Computed values

## HfZrO4 (space group Pc), C on O's site next to interstitial H, on the O site with 2 Hf + 1 Zr neighbours at a mean 2.11 Å, net spin 1 μB at charge +2 and 0 μB at charge +1, in a metastable form at charge +1
DFT-r2SCAN results
remark: it has rearranged away from the named sites; one charge is never the lowest (negative U); this method missed its lab check
double donor level (2+/+) above E$_{v}$: 1.63 eV
double donor level (2+/+) below E$_{c}$: 2.83 eV

## rhombohedral YOF (space group R-3m), Rh on Y's site
DFT-HSE06 results
remark: less sure for a partly filled d or f shell; the host's gap may be too narrow
double acceptor level (-/2-) above E$_{v}$: 3.74 eV
double acceptor level (-/2-) below E$_{c}$: 2.90 eV

## wurtzite AlN (space group P63mc), Ti on Al's site next to interstitial H, net spin 0 μB at charge +2 and 1 μB at charge +1, in a metastable form at charge +2
DFT-HSE06 results
remark: one charge is never the lowest (negative U); the pair isn't bound at some charges
double donor level (2+/+) above E$_{v}$: 2.53 eV
double donor level (2+/+) below E$_{c}$: 3.07 eV

## α-quartz SiO2 (space group P3221), Al on Si's site next to C on Si's site, net spin 2 μB at charge +1 and 1 μB at charge 0
DD-r2SCAN results
donor level (+/0) above E$_{v}$: 2.16 eV
donor ionization energy (+/0): 8.43 eV